* (010)-oriented Ba3In2O16P4 surface in P2_1/c, top layer 2 O, then O, from the bulk band edges: HSE06 valence band maximum below the vacuum level 7.61 eV
* (100)-oriented BF5Fe surface in C2/c, top layer F, then F and FeBF, from the bulk band edges: HSE06 valence band maximum below the vacuum level 7.11 eV
* (001)-oriented C8H6Br2CdN4 surface in Cmcm, top layer Br, then CdC8N4H6, from the bulk band edges: HSE06 valence band maximum below the vacuum level 7.60 eV
* (10-10)-oriented hexagonal H3Y surface in P6_3cm, top layer H, then YH, H and H3Y, from the bulk band edges: HSE06 valence band maximum below the vacuum level 3.07 eV
* (010)-oriented BiO6VZn2 surface in P-1, top layer O, then ZnO, from the bulk band edges: r2SCAN valence band maximum below the vacuum level 7.34 eV
* (210)-oriented Cd3MgO4 surface in P-43m, top layer a half layer of Cd, then O, Mg (out of MgCd) and O, from the bulk band edges: r2SCAN valence band maximum below the vacuum level 5.45 eV
* (10-2)-oriented O5SiSnSr surface in C2/c, top layer 2 O, then SrSnSiO, from the bulk band edges: r2SCAN valence band maximum below the vacuum level 6.89 eV
* (001)-oriented BiGaNi2Zr2 surface in I-42d, top layer Zr, then GaBi, from the bulk band edges: r2SCAN valence band maximum below the vacuum level 4.28 eV